Computed values

r2SCANh gives Ga16CON14 [P-4m2] a V/N of 11.4 A^3/atom.
r²SCAN predicts that Ti5Pt2C4 [R-3m] has a V/N of 11.8 A^3/atom.
HSEsol gives Cs16Ag7Bi8InBr48 [R-3] a V/N of 35.5 A^3/atom.
r2SCAN+U predicts that Pb5V3O12F [P-1] (no spin) has a V/N of 15.9 A^3/atom.
r2SCAN+rVV10 predicts that Ag3InF6 [P-31c] has a V/N of 14.4 A^3/atom.
r²SCAN gives MoSi2CN3 [Pnma] a V/N of 10.7 A^3/atom.
r2SCAN+rVV10 gives CaTh2N3F [R-3m] a V/N of 16.1 A^3/atom.
r²SCAN gives RbBaZrTaO6 [Cmcm] a V/N of 15.1 A^3/atom.
r²SCAN gives ZrTiN2 [P4/mmm] a V/N of 10.9 A^3/atom.
r²SCAN predicts that TiPt5Ga [P4/mmm] has a V/N of 15.7 A^3/atom.
r²SCAN gives V17Si40 [P1] a V/N of 13.0 A^3/atom.
r2SCAN+rVV10 predicts that LaMgSiO4F [C2/c] has a V/N of 12.0 A^3/atom.
r²SCAN gives Tb6ThSe8 [Fm-3m] a V/N of 25.5 A^3/atom.
r²SCAN predicts that Rh4ZnTlGa2 [I4/mmm] has a V/N of 14.5 A^3/atom.
r²SCAN gives Ba3NTe [Cmcm] a V/N of 36.2 A^3/atom.
r²SCAN predicts that WCoIr2 [Cmcm] has a V/N of 13.7 A^3/atom.
r²SCAN gives CaPtAs [I41md] a V/N of 21.2 A^3/atom.
r²SCAN predicts that SnGe3W4O16 [R3] has a V/N of 16.3 A^3/atom.
r2SCAN+rVV10 gives LiNb2S4 [Pnnm] a V/N of 17.8 A^3/atom.
r²SCAN predicts that InAl3N4 [Pmn21] has a V/N of 11.5 A^3/atom.
r²SCAN gives CuAl3PN5 [C2221] a V/N of 10.0 A^3/atom.
r²SCAN gives Mg2Sn5Te8 [P-3m1] a V/N of 33.4 A^3/atom.
r²SCAN gives Os3Ir7Al11 [Cmmm] a V/N of 13.4 A^3/atom.
r2SCAN+rVV10 predicts that Li2MgSiTe2Se2 [Pc] has a V/N of 26.5 A^3/atom.
GGA-PBEsol predicts that NaMo3O2N2 [P21/m] has a V/N of 10.1 A^3/atom.
r2SCAN+rVV10 gives (COS)3(CO2)14 [P1] a V/N of 15.2 A^3/atom.
r²SCAN predicts that NaGe2 [C2/m] has a V/N of 23.7 A^3/atom.
r2SCAN+rVV10 predicts that Na5TaWSe8 [C2] has a V/N of 27.6 A^3/atom.
r²SCAN gives Ba3Ag(PF6)8 [Fmm2] a V/N of 14.8 A^3/atom.
r2SCAN0 gives Ba35MnO36 [P3m1] a V/N of 20.2 A^3/atom.
r²SCAN gives RhAuSn2 [P21/m] a V/N of 19.9 A^3/atom.
r²SCAN predicts that CrMn5N2 [Cmmm] has a V/N of 11.9 A^3/atom.